GGA-PBEsol run on cubic Cs₃NaTe (space group Pm3̄m, #221) finished: volume = 78.1 Å³/atom